Computed values

| Compound | Symmetry | Theory | avg. Bader charge (In) [e] | avg. Bader charge (Sn) [e] | avg. Bader charge (As) [e] | avg. Bader charge (Se) [e] |
|---|---|---|---|---|---|---|
| InSnAsSe | P3m1 | r2SCAN+rVV10 | 0.81 | 0.50 | -0.53 | -0.77 |